compound, system, method, remark, Ti 2p3/2 core-level shift with respect to the substrate line [eV]
bare (100) face of TiN, "surface Ti atom (bonded to 5 N, and to 2 C of the adsorbate; 0.1 Å below the adsorbate-free surface's top heavy atom) beside intact adsorbed C2H4, surface concentration Γ = 0.86 nm⁻²", PBEsol ΔSCF on r2SCAN+rVV10 geometries, "its lab check passed, but had no case like this", 0.05
clean (001) face of TiSi2 in the C54 structure, "surface Ti atom (bonded to H and 8 Si; level with the adsorbate-free surface's top heavy atom) beside reacted Ta(NtBu)(NEt2)3 (split into C12H29N3Ta (on Si and Ti) and C4H10N (on Si and Ti)), surface concentration Γ = 0.64 nm⁻²", PBEsol ΔSCF on r2SCAN+rVV10 geometries, "its lab check passed, but had no case like this; the thin slab distorts; the surface is metastable, as it has a lower form; other products may be lower", 0.41